- cubic In₂O₃, Tc_In, charge +2, spin 1, on the In site with 6 O at a mean 2.19 Å, about C2 symmetry, nucleus: In with 6 O at 2.12 to 2.36 Å, 3.87 Å from the atom with the most spin, mean of 2 alike: HSE06 e²Qq/h of ¹¹⁵In 234 MHz, asymmetry parameter of the electric-field-gradient (EFG) tensor 0.40, local spin population from Voronoi analysis 0.002 electrons, spin-up minus spin-down s occupation in the atom's PAW sphere 0.001 electrons, p-orbital spin population in the atom's PAW sphere 0.001 electrons, atomic d spin population ρd (PAW sphere) 0.001 electrons